DFT results

- tetragonal Co3Fe13 (space group P4/mmm, tetragonal): PW91 (remark: doubtful: it includes the strain energy of another functional's geometry) formation energy from the elements 0.0 eV per atom
- HfNb3Mo2C3 (space group P3m1): r2SCAN meta-GGA formation energy from the elements -0.5 eV per atom
- hexagonal Sn2CoFe (space group P6/mmm, hexagonal): DFT (PBE) (remark: doubtful: it includes the strain energy of another functional's geometry) formation energy from the elements 0.0 eV per atom
- monoclinic Zr3Sr5Si8 (space group C2, monoclinic): SCAN (remark: doubtful: it includes the strain energy of another functional's geometry) formation energy from the elements -0.4 eV per atom
- monoclinic ordered Ge1.5Si1.5N4 (space group C2, monoclinic): DFT (PBE) (remark: doubtful: it includes the strain energy of another functional's geometry) formation energy from the elements -0.4 eV per atom
- hexagonal nickel monosilicide (space group P63/mmc, hexagonal): DFT (PBE) formation energy from the elements -0.4 eV per atom; vs lab value: NiSi (Pnma): formation enthalpy = -89.6 kJ/mol, or -0.464 eV/atom (298 K)
- tetragonal SnTiCa2O6 (space group P4/mmm, tetragonal): DFT-LDA formation energy from the elements -3.0 eV per atom
- rhombohedral ScGaCaN2 (space group R3m, rhombohedral): DFT (PBEsol) formation energy from the elements -1.1 eV per atom
- cubic ZnCaCs2Br6 (space group Fm-3m, cubic): DFT (PBE) formation energy from the elements -1.7 eV per atom
- trigonal Zn5CaO6 (space group P3m1, trigonal): r2SCAN meta-GGA formation energy from the elements -1.8 eV per atom
- rock-salt tin(II) selenide: r²SCAN+rVV10 formation energy from the elements -0.4 eV per atom; vs lab value: SnSe (Pnma): formation enthalpy = -88.7 kJ/mol (298.15 K)
- cubic Zn4TeO7 (space group F-43m, cubic): SevenNet-l3i5 (machine-learned potential) formation energy from the elements -1.2 eV per atom